a vacant oxygen site near the boundary between amorphous SiO2 and the (-201) face of β-phase Ga2O3 (3.0 Å into the amorphous SiO2 from interface 1, at a site bonded to 2 Si) was studied in hybrid DFT (HSE06) (remark: one site in one model; one charge is only metastable; not converged with the cell's size; this method missed its lab check), where its transition level above valence band of β-Ga2O3 (+2/+1) equals 4.32 eV, its transition level below conduction band of β-Ga2O3 (+2/+1) equals -0.13 eV, its transition level above valence band of amorphous SiO2 (+2/+1) equals 5.09 eV and its transition level below conduction band of amorphous SiO2 (+2/+1) equals 2.38 eV.
C on O's site with added H near the interface of amorphous Al2O3 on β-Ga2O3(-201) (0.8 Å into the β-Ga2O3 from interface 1) was studied in DFT (r2SCAN) (remark: one site in one model; the passivant doesn't stay bonded at the defect; the defect moves or rebonds away from this site; includes a wider rearrangement of the stack; an unsure charge correction; the same calculation in HSE06 missed its lab check), where its transition level above valence band of β-Ga2O3 (+7/+5) equals 1.00 eV.